First-principles data

HISS gives oxygen vacancy near the a-La2O3/a-HfO2 interface (layer: amorphous HfO2, distance from interface 1: 5.4 Å, bonded atoms: 3 Hf) (remark: one site in one model; a metastable level in HSE06; the glass itself may hold the carrier; not converged with the cell's size; a lower structure may be missing; the same calculation in HSE06 missed its lab check) a Fermi level above the amorphous La2O3 VBM at which charge states +2 and +1 have equal formation energy of 4.70 eV. TASK predicts that interstitial O near the interface of amorphous La2O3 on amorphous SiO2 (5.3 Å into the amorphous La2O3 from interface 1, bonded to 3 La + 1 O at charge +2, bonded to 4 La at charge -2) (remark: one site in one model; a metastable level in HSE06; includes a wider rearrangement of the stack; the defect moves or rebonds away from this site; the same calculation in HSE06 missed its lab check) has a Fermi level above the amorphous La2O3 VBM at which charge states -1 and -2 have equal formation energy of 0.31 eV.